Simulation summary

1. Ta₂VN₃ [No. 187]: DFT (PBE) E_f -1.12 eV per atom
2. Bi₂TiAlO₆ [No. 38]: AM05 E_f -2.08 eV per atom
3. VW2 [Fmmm], +1.6% biaxial strain in the (001) plane: DFT (PBEsol) V/N 15.1 Å³ per atom
4. In3Al2Sb5 [I-4m2]: DFT (PBE) D_calc 4.947 g/cc, average distance from each atom to its closest neighbor 2.775 Å, lattice parameter along the a axis 4.575 Å, lattice parameter c 32.31 Å, mean In-site bond distance (CN = 4) 2.852 Å
5. NiAu [No. 166], (0001) biaxial strain, ε = -3%: RPBE near-Fermi-level density of states (DOS, window half-width ≈ 0.2 eV) 1.190 states/eV per atom, average Fermi velocity 3.074 10⁵ m/s, spin polarization around the Fermi energy -66.01 %, largest atomic spin magnetic moment 0.459 μB
6. monoclinic Ag₂CO₃, [010] axis strained uniaxially by -2.4%: rVV10 calculated band-gap energy 0.51 eV; vs measured: unstrained Ag2CO3 (monoclinic, P21/m): band gap 2.5 eV
7. PbGe2Si5 [R3m]: SevenNet-0 (machine-learned potential) bulk modulus 56 GPa
8. rocksalt VN: DFT (PBE) (remark: without LO-TO splitting) highest-frequency Γ mode without LO–TO splitting 359 cm^-1
9. Hf₃V₃Al₆C₁₀ [No. 164], (0001) biaxial strain, ε = -0.75%: MACE-MPA-0 (machine-learned potential) V/N 11.0 Å³ per atom
10. Nb2Mo2Se5Te3 [P3m1]: PBE+D3(BJ) magnetic moment per atom 0.08 μB per atom
11. Zr5C2N3 [R-3m], +3% biaxial strain in the (0001) plane: DFT (r2SCAN) near-Fermi-level density of states (DOS, window half-width ≈ 0.2 eV) 0.248 states/eV per atom, energy relative to the unstrained structure 34.87 meV per atom, average in-plane stress (tensile positive) 14.40 GPa
12. Ge₃Si [No. 186], (0001) biaxial strain, ε = -0.8%: HSEsol calculated Eg (direct) 0.960 eV
13. InGaN2 [P3m1], P3m1 order with 38% unlike pairs: MACE-MPA-0+D3(BJ) (machine-learned potential) V/N 13.5 Å³ per atom
14. HfTaW₂Si₄ [No. 47]: DFT (PBEsol) V/N 15.2 Å³ per atom
15. trigonal Li₂ZrF₆, (0001) biaxial strain, ε = +1%: DFT (PBEsol) minimum optical phonon frequency ω_min at the Γ point (imaginary modes negative) 159.7 cm^-1, average high-frequency dielectric constant 2.353, n∞ (orientational average) 1.534, birefringence Δn (ne − no) 0.008
16. MgTl₂C₂ [No. 164]: PET-OMat-S (machine-learned potential) polycrystalline shear modulus in the Voigt-Reuss-Hill approximation 8.86 GPa, Young's modulus E in the Hill approximation 25.20 GPa, C11 105.7 GPa, C12 67.57 GPa, C13 27.39 GPa, C33 64.93 GPa